Relaxed structures from a DFT study of Ti on Ga's site at the Ga core of the Lomer edge dislocation in GaAs (F-43m)

They can include metastable forms and reference structures, such as a clean host or a free molecule. Learned potentials proposed many of the starting structures, and made any amorphous part.

The defect in the dipole's cell (As280Ga279Ti, charge +1), relaxed in r2SCAN:
560
Lattice="19.9079 -20.1493 -2.0116 19.9108 20.1493 1.9971 0 0 16.0337" pbc="T T T"
Ga 19.949 -18.006 -0.007
As 22.043 -16.566 -0.008
As 18.071 -16.516 -0.008
Ga 20.443 -12.257 -0.008
Ga 24.435 -12.286 -0.009
Ga 16.546 -12.15 -0.006
Ga 12.63 -11.984 -0.006
As 26.511 -10.88 -0.01
As 18.533 -10.762 -0.007
As 22.456 -10.819 -0.009
As 10.618 -10.675 -0.005
As 14.639 -10.686 -0.006
Ga 8.647 -6.671 -0.003
Ga 12.614 -6.677 -0.006
Ga 16.512 -6.584 -0.006
Ga 20.393 -6.502 -0.008
Ga 24.389 -6.475 -0.01
Ga 28.474 -6.375 -0.011
Ga 32.587 -6.374 -0.012
As 10.637 -5.356 -0.004
As 6.74 -5.224 -0.003
As 14.527 -5.224 -0.006
As 18.377 -5.067 -0.007
As 22.327 -5.037 -0.009
As 26.36 -4.974 -0.01
As 34.699 -4.973 -0.012
As 30.529 -4.851 -0.011
Ga 9.398 -1.231 -0.004
Ga 11.864 -1.172 -0.003
Ti 15.354 -1.043 -0.009
Ga 5.562 -0.818 -0.001
Ga 19.623 -0.774 -0.008
Ga 1.546 -0.743 -0.001
Ga 23.698 -0.703 -0.009
Ga 37.326 -0.699 -0.014
Ga 27.807 -0.62 -0.01
Ga 33.232 -0.621 -0.012
As 19.557 -19.406 1.997
Ga 18.291 -15.101 1.997
Ga 22.258 -15.144 1.996
As 20.328 -13.677 1.996
As 24.345 -13.737 1.996
As 16.475 -13.525 1.998
Ga 18.537 -9.373 1.998
Ga 22.465 -9.377 1.996
Ga 26.505 -9.392 1.995
Ga 30.527 -9.393 1.994
Ga 10.62 -9.332 1.999
Ga 14.63 -9.344 1.998
As 8.615 -8.013 2
As 12.633 -8.018 1.997
As 16.583 -7.945 1.999
As 20.479 -7.914 2
As 24.468 -7.932 1.996
As 28.513 -7.87 1.994
Ga 10.657 -4.013 1.99
Ga 6.865 -3.86 1.996
Ga 14.428 -3.851 1.994
Ga 18.229 -3.692 2.018
Ga 22.145 -3.608 1.995
Ga 26.224 -3.519 1.993
Ga 34.836 -3.519 1.992
Ga 30.53 -3.359 1.993
As 8.824 -2.506 1.999
As 12.489 -2.475 1.999
As 5.14 -2.212 2.002
As 16.218 -2.207 2.015
As 20.058 -2.155 2
As 24.057 -2.116 1.995
As 36.999 -2.118 1.991
As 28.221 -2.021 1.993
As 32.831 -2.023 1.992
Ga 8.173 1.919 2.01
Ga 12.964 1.988 2.036
Ga 4.053 2.099 2.005
Ga 17.098 2.056 1.979
Ga 21.164 2.136 1.991
Ga 25.114 2.204 1.995
Ga 35.921 2.203 1.99
Ga 28.784 2.681 1.994
Ga 32.252 2.678 1.991
As 10.584 3.149 2.014
As 6.236 3.474 2.003
As 14.954 3.485 2.005
As 19.043 3.535 1.973
As 23.046 3.627 1.992
As 26.758 3.93 1.993
As 34.277 3.927 1.991
As 30.519 4.275 1.993
Ga 8.6 7.73 2.002
Ga 12.63 7.734 2.002
Ga 16.706 7.87 1.997
Ga 20.696 7.892 1.994
Ga 24.595 8.006 1.994
Ga 28.511 8.169 1.993
As 10.615 9.254 2.001
As 14.63 9.272 1.999
As 18.687 9.336 1.997
As 22.606 9.389 1.994
As 26.504 9.47 1.994
Ga 24.651 13.584 1.995
Ga 16.771 13.683 1.999
Ga 20.781 13.674 1.997
As 18.832 15.123 1.997
As 22.797 15.113 1.996
Ga 19.95 -18.006 4.001
As 22.044 -16.567 4
As 18.073 -16.516 4.001
Ga 20.442 -12.256 4.001
Ga 24.435 -12.285 4.001
Ga 16.545 -12.15 4.002
Ga 12.63 -11.984 4.003
As 26.51 -10.879 4
As 18.532 -10.762 4.003
As 22.455 -10.818 4.001
As 10.617 -10.674 4.003
As 14.638 -10.685 4.003
Ga 8.647 -6.665 3.999
Ga 12.609 -6.666 3.993
Ga 16.505 -6.58 4.003
Ga 20.39 -6.498 4.007
Ga 24.386 -6.471 3.999
Ga 28.472 -6.373 3.998
Ga 32.587 -6.373 3.997
As 10.632 -5.345 3.997
As 6.737 -5.22 4.002
As 14.525 -5.214 4
As 18.373 -5.069 4.025
As 22.324 -5.033 4.002
As 26.359 -4.973 3.998
As 34.699 -4.973 3.996
As 30.528 -4.851 3.997
Ga 9.405 -1.231 4.009
Ga 11.839 -1.22 4.018
Ga 5.557 -0.821 4.009
Ga 15.661 -0.796 4.034
Ga 1.544 -0.743 4.008
Ga 19.691 -0.748 4.004
Ga 23.724 -0.699 4
Ga 37.325 -0.699 3.995
Ga 27.815 -0.62 3.998
Ga 33.232 -0.62 3.996
As 7.755 0.533 4.009
As 13.468 0.561 4.003
As 3.681 0.695 4.008
As 17.55 0.696 4
As 21.578 0.744 3.998
As 25.617 0.818 3.999
As 35.43 0.815 3.994
As 29.278 1.344 3.998
As 31.765 1.342 3.996
Ga 10.605 4.665 4.02
Ga 6.401 4.914 4.009
Ga 14.82 4.928 4.01
Ga 18.859 4.982 3.984
Ga 22.842 5.046 3.996
Ga 26.675 5.304 3.997
Ga 34.37 5.3 3.995
Ga 30.523 5.575 3.997
As 8.573 6.229 4.01
As 12.645 6.23 4.008
As 16.79 6.414 4.001
As 20.794 6.454 3.989
As 24.658 6.625 3.997
As 28.513 6.835 3.997
As 32.534 6.833 3.996
Ga 14.645 10.762 4.003
Ga 18.69 10.783 4.001
Ga 22.613 10.785 3.998
Ga 26.521 10.817 3.997
As 16.683 12.223 4.003
As 20.675 12.249 4
As 24.567 12.214 3.998
As 12.633 12.279 4.004
Ga 22.995 16.525 4.001
Ga 19.021 16.554 4.002
As 21.105 18.001 4.001
As 19.556 -19.406 6.005
Ga 18.291 -15.101 6.005
Ga 22.259 -15.144 6.005
As 20.329 -13.678 6.005
As 24.348 -13.739 6.003
As 16.475 -13.524 6.007
Ga 18.533 -9.369 6.006
Ga 22.462 -9.375 6.006
Ga 26.502 -9.388 6.003
Ga 30.527 -9.392 6.001
Ga 10.62 -9.327 6.004
Ga 14.626 -9.34 6.007
As 8.613 -8.009 6.004
As 12.632 -8.009 6
As 16.578 -7.942 6.009
As 20.476 -7.912 6.012
As 24.465 -7.929 6.004
As 28.512 -7.869 6.002
Ga 10.621 -4.024 6.01
Ga 6.847 -3.862 6.009
Ga 14.387 -3.863 6.013
Ga 18.166 -3.625 6.007
Ga 22.135 -3.599 6.005
Ga 26.223 -3.518 6.002
Ga 34.834 -3.518 6
Ga 30.529 -3.358 6.001
As 8.795 -2.51 6.008
As 12.445 -2.508 6.012
As 5.124 -2.213 6.011
As 16.107 -2.215 6.012
As 20.05 -2.149 6.007
As 24.058 -2.117 6.004
As 36.995 -2.118 5.999
As 28.223 -2.022 6.002
As 32.83 -2.023 6
Ga 8.184 1.916 6.013
Ga 13.037 1.934 6.016
Ga 4.055 2.098 6.013
Ga 17.167 2.106 6.009
Ga 21.188 2.144 6.004
Ga 25.126 2.206 6.004
Ga 35.922 2.203 5.999
Ga 28.79 2.681 6.002
Ga 32.257 2.679 6
As 10.612 3.122 6.011
As 6.241 3.47 6.011
As 14.985 3.479 6.009
As 19.091 3.58 6.003
As 23.064 3.635 6.004
As 26.767 3.933 6.003
As 34.28 3.929 6
As 30.524 4.277 6.002
Ga 8.599 7.731 6.013
Ga 12.633 7.734 6.011
Ga 16.71 7.87 6.006
Ga 20.694 7.886 5.997
Ga 24.596 8.005 6.001
Ga 28.511 8.17 6.001
As 10.616 9.253 6.01
As 14.633 9.272 6.007
As 18.69 9.336 6.005
As 22.604 9.385 6
As 26.504 9.47 6.001
Ga 24.651 13.585 6.001
Ga 16.771 13.683 6.007
Ga 20.78 13.673 6.005
As 18.831 15.123 6.006
As 22.795 15.112 6.004
Ga 19.95 -18.006 8.009
As 22.044 -16.567 8.008
As 18.073 -16.516 8.009
Ga 20.441 -12.256 8.009
Ga 24.435 -12.287 8.007
Ga 16.543 -12.148 8.011
Ga 12.628 -11.982 8.012
As 26.51 -10.878 8.005
As 18.531 -10.761 8.01
As 22.456 -10.82 8.007
As 10.62 -10.665 8.013
As 14.636 -10.683 8.011
Ga 8.636 -6.673 8.013
Ga 12.597 -6.677 8.011
Ga 16.5 -6.57 8.01
Ga 20.372 -6.48 8.008
Ga 24.382 -6.469 8.007
Ga 28.471 -6.373 8.006
Ga 32.586 -6.373 8.005
As 10.619 -5.36 8.012
As 6.73 -5.224 8.013
As 14.506 -5.231 8.011
As 18.354 -5.041 8.009
As 22.319 -5.03 8.008
As 26.357 -4.973 8.006
As 34.698 -4.973 8.004
As 30.527 -4.851 8.005
Ga 9.397 -1.234 8.012
Ga 11.831 -1.229 8.013
Ga 5.553 -0.821 8.015
Ga 15.667 -0.806 8.009
Ga 1.542 -0.744 8.016
Ga 19.69 -0.74 8.009
Ga 23.727 -0.698 8.008
Ga 37.325 -0.699 8.003
Ga 27.818 -0.62 8.006
Ga 33.233 -0.621 8.004
As 7.751 0.533 8.014
As 13.474 0.542 8.011
As 3.679 0.695 8.016
As 17.55 0.697 8.009
As 21.583 0.745 8.009
As 25.62 0.818 8.008
As 35.43 0.815 8.003
As 29.28 1.343 8.006
As 31.767 1.343 8.005
Ga 10.616 4.65 8.013
Ga 6.405 4.913 8.014
Ga 14.827 4.925 8.011
Ga 18.878 5.007 8.01
Ga 22.85 5.052 8.009
Ga 26.68 5.307 8.007
Ga 34.37 5.301 8.005
Ga 30.524 5.576 8.006
As 8.58 6.223 8.014
As 12.65 6.226 8.012
As 16.794 6.417 8.011
As 20.81 6.471 8.01
As 24.664 6.631 8.008
As 28.517 6.839 8.008
As 32.534 6.834 8.005
Ga 14.646 10.762 8.012
Ga 18.692 10.781 8.01
Ga 22.61 10.78 8.007
Ga 26.52 10.818 8.004
As 16.684 12.222 8.011
As 20.675 12.248 8.009
As 24.564 12.212 8.006
As 12.634 12.28 8.012
Ga 22.985 16.523 8.009
Ga 19.016 16.553 8.01
As 21.098 18.001 8.009
As 19.557 -19.406 10.014
Ga 18.29 -15.101 10.013
Ga 22.258 -15.144 10.012
As 20.327 -13.678 10.013
As 24.346 -13.738 10.011
As 16.474 -13.525 10.015
Ga 18.533 -9.369 10.014
Ga 22.462 -9.375 10.009
Ga 26.504 -9.39 10.01
Ga 30.527 -9.392 10.008
Ga 10.62 -9.326 10.021
Ga 14.626 -9.339 10.015
As 8.614 -8.008 10.023
As 12.632 -8.009 10.022
As 16.579 -7.941 10.012
As 20.476 -7.912 10.006
As 24.466 -7.93 10.01
As 28.512 -7.87 10.01
Ga 10.621 -4.025 10.015
Ga 6.847 -3.862 10.018
Ga 14.387 -3.863 10.009
Ga 18.166 -3.626 10.011
Ga 22.135 -3.599 10.011
Ga 26.223 -3.518 10.01
Ga 34.834 -3.518 10.009
Ga 30.529 -3.358 10.01
As 8.795 -2.51 10.017
As 12.445 -2.508 10.014
As 5.124 -2.213 10.019
As 16.108 -2.215 10.006
As 20.05 -2.149 10.011
As 24.058 -2.117 10.012
As 36.995 -2.118 10.007
As 28.223 -2.022 10.011
As 32.83 -2.023 10.009
Ga 8.184 1.916 10.016
Ga 13.038 1.933 10.007
Ga 4.055 2.098 10.02
Ga 17.167 2.106 10.01
Ga 21.188 2.144 10.014
Ga 25.126 2.206 10.013
Ga 35.922 2.203 10.007
Ga 28.79 2.681 10.01
Ga 32.256 2.679 10.01
As 10.612 3.122 10.014
As 6.241 3.47 10.018
As 14.986 3.479 10.013
As 19.091 3.58 10.017
As 23.064 3.635 10.014
As 26.767 3.933 10.011
As 34.28 3.928 10.009
As 30.524 4.276 10.01
Ga 8.599 7.732 10.014
Ga 12.633 7.734 10.014
Ga 16.711 7.87 10.016
Ga 20.696 7.887 10.022
Ga 24.598 8.008 10.014
Ga 28.514 8.176 10.011
As 10.616 9.254 10.016
As 14.633 9.272 10.016
As 18.691 9.336 10.017
As 22.606 9.388 10.017
As 26.506 9.476 10.013
Ga 24.646 13.583 10.011
Ga 16.769 13.683 10.015
Ga 20.777 13.672 10.014
As 18.828 15.122 10.014
As 22.79 15.111 10.013
Ga 19.949 -18.006 12.018
As 22.043 -16.567 12.017
As 18.071 -16.516 12.017
Ga 20.442 -12.256 12.016
Ga 24.435 -12.286 12.015
Ga 16.545 -12.15 12.018
Ga 12.629 -11.984 12.02
As 26.51 -10.88 12.014
As 18.532 -10.762 12.017
As 22.455 -10.818 12.014
As 10.617 -10.674 12.022
As 14.638 -10.685 12.018
Ga 8.647 -6.664 12.028
Ga 12.608 -6.667 12.029
Ga 16.506 -6.579 12.018
Ga 20.39 -6.498 12.01
Ga 24.386 -6.472 12.014
Ga 28.472 -6.374 12.014
Ga 32.586 -6.373 12.013
As 10.633 -5.344 12.029
As 6.739 -5.218 12.026
As 14.525 -5.215 12.021
As 18.373 -5.069 11.994
As 22.324 -5.033 12.013
As 26.359 -4.973 12.015
As 34.698 -4.973 12.013
As 30.528 -4.851 12.014
Ga 9.405 -1.231 12.016
Ga 11.839 -1.22 12.007
Ga 5.557 -0.821 12.021
Ga 15.661 -0.797 11.985
Ga 1.544 -0.743 12.024
Ga 19.691 -0.748 12.015
Ga 23.724 -0.699 12.016
Ga 37.325 -0.699 12.011
Ga 27.815 -0.62 12.015
Ga 33.232 -0.621 12.013
As 7.755 0.533 12.019
As 13.469 0.561 12.019
As 3.681 0.695 12.024
As 17.549 0.696 12.019
As 21.578 0.744 12.019
As 25.617 0.818 12.018
As 35.43 0.815 12.011
As 29.278 1.343 12.014
As 31.765 1.342 12.013
Ga 10.605 4.665 12.005
Ga 6.401 4.914 12.02
Ga 14.82 4.928 12.013
Ga 18.86 4.982 12.036
Ga 22.843 5.048 12.021
Ga 26.676 5.306 12.015
Ga 34.369 5.301 12.013
Ga 30.522 5.575 12.014
As 8.573 6.229 12.017
As 12.645 6.23 12.017
As 16.79 6.415 12.021
As 20.795 6.455 12.029
As 24.659 6.627 12.018
As 28.514 6.838 12.014
As 32.533 6.834 12.013
Ga 14.645 10.763 12.02
Ga 18.69 10.783 12.021
Ga 22.614 10.787 12.019
Ga 26.521 10.82 12.019
As 16.682 12.223 12.02
As 20.675 12.25 12.019
As 24.568 12.217 12.018
As 12.633 12.28 12.021
Ga 22.985 16.523 12.017
Ga 19.016 16.553 12.019
As 21.098 18.001 12.017
As 19.558 -19.406 14.022
Ga 18.29 -15.101 14.022
Ga 22.258 -15.144 14.021
As 20.328 -13.677 14.021
As 24.345 -13.737 14.019
As 16.474 -13.525 14.023
Ga 18.537 -9.373 14.022
Ga 22.464 -9.377 14.019
Ga 26.505 -9.392 14.019
Ga 30.527 -9.393 14.018
Ga 10.62 -9.332 14.026
Ga 14.63 -9.344 14.023
As 8.615 -8.013 14.027
As 12.633 -8.018 14.025
As 16.583 -7.945 14.022
As 20.479 -7.914 14.018
As 24.468 -7.932 14.018
As 28.513 -7.87 14.018
Ga 10.659 -4.012 14.037
Ga 6.866 -3.86 14.032
Ga 14.428 -3.852 14.027
Ga 18.229 -3.691 14.001
Ga 22.145 -3.609 14.02
Ga 26.224 -3.52 14.02
Ga 34.836 -3.519 14.017
Ga 30.53 -3.359 14.018
As 8.825 -2.506 14.026
As 12.491 -2.475 14.027
As 5.141 -2.211 14.029
As 16.219 -2.208 14.003
As 20.059 -2.155 14.018
As 24.057 -2.117 14.021
As 36.998 -2.118 14.016
As 28.221 -2.021 14.02
As 32.831 -2.024 14.017
Ga 8.173 1.918 14.019
Ga 12.964 1.988 13.986
Ga 4.053 2.098 14.028
Ga 17.098 2.055 14.041
Ga 21.164 2.136 14.027
Ga 25.114 2.205 14.021
Ga 35.92 2.203 14.015
Ga 28.783 2.681 14.017
Ga 32.252 2.678 14.018
As 10.584 3.15 14.011
As 6.237 3.473 14.026
As 14.954 3.485 14.017
As 19.043 3.536 14.047
As 23.046 3.627 14.025
As 26.759 3.931 14.019
As 34.277 3.928 14.017
As 30.519 4.276 14.018
Ga 8.6 7.73 14.024
Ga 12.63 7.734 14.022
Ga 16.706 7.87 14.025
Ga 20.696 7.892 14.025
Ga 24.596 8.006 14.021
Ga 28.511 8.17 14.019
As 10.615 9.254 14.024
As 14.63 9.272 14.024
As 18.687 9.336 14.024
As 22.606 9.39 14.022
As 26.504 9.471 14.021
Ga 24.653 13.587 14.023
Ga 16.77 13.683 14.024
Ga 20.78 13.674 14.023
As 18.83 15.123 14.023
As 22.795 15.113 14.022
As 7.763 0.543 16.031
As 17.337 0.522 16.027
As 3.684 0.696 16.033
As 13.439 0.692 16.028
As 21.523 0.726 16.025
As 25.596 0.814 16.025
As 35.429 0.815 16.019
As 29.271 1.345 16.023
As 31.76 1.339 16.021
Ga 10.609 4.663 16.029
Ga 6.401 4.914 16.031
Ga 14.812 4.924 16.028
Ga 18.863 4.996 16.027
Ga 22.841 5.049 16.026
Ga 26.674 5.304 16.023
Ga 34.369 5.3 16.021
Ga 30.522 5.575 16.022
As 8.574 6.227 16.03
As 12.643 6.232 16.029
As 16.784 6.413 16.028
As 20.798 6.462 16.026
As 24.658 6.627 16.024
As 28.513 6.835 16.023
As 32.533 6.832 16.021
Ga 14.644 10.762 16.029
Ga 18.69 10.784 16.028
Ga 22.613 10.786 16.025
Ga 26.521 10.818 16.025
As 16.682 12.223 16.028
As 20.675 12.25 16.027
As 24.568 12.215 16.025
As 12.633 12.28 16.029
Ga 22.996 16.525 16.026
Ga 19.021 16.554 16.027
As 21.106 18.001 16.026
